Calculated properties

the gas-phase dissociation GaMe(SMe) → GaMe + SMe was studied in r2SCAN-D4//ωB97X-D3(BJ) (remark: not checked against measurements), where its energy required to break the bond at T = 0 K equals 1.99 eV.
Within r2SCAN-D4//ωB97X-D3(BJ), gaseous Co(C2H4)2 (name: bis(ethylene)cobalt) (remark: not checked against measurements) is found to have an EA_ad of 0.36 eV and a VDE (anion) of 0.84 eV.